Calculated properties

We ran optB88-vdW//r²SCAN+rVV10 on (diisopropylamino)silane adsorbed on a-Si3N4 slab terminated by NH2 (4.3 nm⁻²) and NH (4.3 nm⁻²) (A = 1.16 nm² per cell) (remark: not checked against measurements; one patch of a glass that a learned potential made; the slab has a lower form) and found that its molecular adsorption energy (negative if bound) is -0.82 eV.
When HfCl4 adsorbed on a full inhibitor layer of hexanethiol (bound by HexSH + OH* → C6H13S* + H2O; 4.2 per nm²) on amorphous HfO2 surface with an OH density of 6.7 nm⁻² (A = 1.19 nm² per cell) is calculated with transition-state theory on r²SCAN+rVV10 (remark: not checked against measurements; one patch of a glass that a learned potential made; the adsorbed precursor has a lower state, perhaps behind a barrier; with estimated vibrations), the Arrhenius activation energy of molecular desorption (250 °C) is 0.74 eV, the log10 of the prefactor of molecular desorption in s⁻¹ (250 °C) is 18.2, the log10 of the rate constant of molecular desorption in s⁻¹ (150 °C) is 9.4, the log10 of the rate constant of molecular desorption in s⁻¹ (250 °C) is 11.1 and the log10 of the rate constant of molecular desorption in s⁻¹ (350 °C) is 12.2.
We ran HSE06 on r²SCAN geometries on an O atom (bonded to 1 In and 3 Zn at 1.95 to 2.25 Å) in a-InZnO (In:Zn = 1:3) (quenched, defect-free, sample ID 2) (remark: such values missed their lab check; a learned potential made the glass) and found that its quadrupole coupling C_Q of ¹⁷O is -1.41 MHz.
When the gas-phase dissociative ionization e⁻ + ZnMe2(py) → ZnMe2 + pyridine⁺ + 2 e⁻ (py: pyridine) is calculated with B2GP-PLYP-D3(BJ)//ωB97X-D3(BJ) (remark: not checked against measurements), the thermochemical threshold energy at 0 K is 9.53 eV.
We ran HSE06+rVV10 on r²SCAN+rVV10 geometries on one Zn atom on a free-standing trigonal-prismatic (1H) WS2 monolayer with two adjacent S top-bottom pairs missing (remark: not checked against measurements) and found that its barrier to pass through the sheet from where it lands is 2.04 eV.
When adsorbed HCN on Ni–Si-terminated NiSi(010) (lattice constants ordered b < a < c) is calculated with detailed balance with unit sticking on optB88-vdW//rev-vdW-DF2 (remark: the same calculation in rev-vdW-DF2 missed its lab check on binding energies), the log10 of the desorption rate constant in s⁻¹ (200 °C) is -1.2, the log10 of the desorption rate constant in s⁻¹ (300 °C) is 1.9 and the log10 of the desorption rate constant in s⁻¹ (400 °C) is 4.1.
We ran r²SCAN on an O atom (bonded to 2 In and 1 Ga; 2.96 Å from the defect) at an O vacancy holding one H (charge +1; as H on metal; the missing O was bonded to 2 In and 1 Ga; nearest metals Ga at 1.8 Å, In at 2.6 Å, In at 2.6 Å, Ga at 2.9 Å and In at 3.6 Å) in a-InGaO (In:Ga = 3:1) (remark: not checked against measurements; a learned potential made the glass; without the cell's charged background, about 0.2 eV higher per unit of positive charge; with the core hole its sign may differ) and found that its initial-state O 1s binding-energy shift (relative to its element's mean in the defect-free film) is 0.11 eV and its initial-state O 1s binding-energy shift (relative to the same atom without the defect) is 0.08 eV.
When the reaction O-H* + MoO2Cl2 → O-MoO2Cl* + HCl at a full inhibitor layer of 1-octanethiol (bound by OctSH + OH* → C8H17S* + H2O; 4.5 per nm²) on amorphous Al2O3 surface with an OH density of 7.2 nm⁻² (A = 1.11 nm² per cell) is calculated with optB88-vdW//r²SCAN+rVV10 (remark: not checked against measurements; an unconfirmed saddle; one patch of a glass that a learned potential made; the slab has a lower form), the transition-state energy (relative to the separated reactants) is 1.35 eV and the activation barrier (from the adsorbed state) is 1.86 eV.